hydrogenated amorphous silicon carbonitride (a-SiCN:H, 39 at.% H, Si36N22C28H54 cell), reaction Si-CH3 + HF → Si-F + CH4 of one molecule with one Si-CH3 bond, at one 1.87 Å bond picked as typical, with the attacked Si bonded to 1 H and 3 C, and the leaving C to 3 H and 1 Si at angles of 105°, 113° and 114° to the bond, before the molecule comes by r2SCAN+rVV10 (remark: the glass is a bond-switching model) → QTAIM charge of the attacked Si center 2.74 e, Bader charge on the leaving C atom -0.72 e
porous methylated silica glass (SiCOH) containing two CH3 groups per three Si (modeled by Si27C18O45H54), reaction Si-CH3 + HCl → Si-Cl + CH4 of one molecule with one Si-CH3 bond, at one 1.84 Å bond picked for a low transition state, with the attacked Si bonded to O at 1.61, O at 1.63, O at 1.63 and C at 1.84 Å, and the leaving C to 3 H and 1 Si at angles of 111°, 111° and 112° to the bond, at the transition state by r2SCAN+rVV10 (remark: the glass is a bond-switching model) → QTAIM charge of the attacked Si center 3.16 e, Bader charge on the leaving C atom -0.41 e, net Bader charge on the reacting molecule's Cl -0.71 e, Bader charge q(H) of the transferred atom 0.11 e
a-SiN:H with 20 at.% H (Si44N62H26 model), reaction Si-H + H2 → Si-H + H2 of one molecule with one Si-H bond, at one 1.49 Å bond picked for a low transition state, with the attacked Si bonded to 1 H and 3 N, and the leaving H to 1 Si, in the product by r2SCAN+rVV10 (remark: the glass is a bond-switching model) → QTAIM charge of the attacked Si center 3.00 e, Bader charge on the attacking H atom of the molecule -0.69 e
organosilicate glass (SiCOH) with CH2 as a quarter of its bridges (modelled as Si32C16O48H32), reaction Si-O + HCl → Si-Cl + H-O of one molecule with one Si-O bond, at one 1.63 Å bond picked for a low product, with the attacked Si bonded to 3 O and 1 C, and the leaving O to 2 Si at an angle of 148° to the bond, in the product by r2SCAN+rVV10 (remark: the glass is a bond-switching model) → QTAIM charge of the attacked Si center 3.06 e, Bader charge on the leaving O atom -1.49 e, net Bader charge on the reacting molecule's Cl -0.76 e, Bader charge q(H) of the transferred atom 0.67 e